Formula, Case, Method, Remark, Force F exerted on the projectile [eV/Å], d(projectile–nearest W) [angstrom], Depth of the incident particle beneath the highest host atom (negative when above) [angstrom], Kinetic energy carried by the projectile [eV]
clean (100)-oriented tungsten surface, "one impact of a neutral 25 eV He atom, incident along the normal, on a line that passes 0.46 Å from W at the top and 1.80 Å from W 1.5 Å below the top, slab at 0 K, at the moment of the greatest force on the projectile", r2SCAN molecular dynamics, "one trajectory, not a mean", 94.8, 1.02, -0.87, 4.43